Computed values

ordered SrAg2Te0.5S1.5 in Amm2
functional: RPA@r2SCAN
remark: doubtful: the cell and its end members may not have kept one structure
mixing enthalpy with respect to I4/mmm SrAg2Te2 and I4/mmm SrAg2S2: 28.46 meV/atom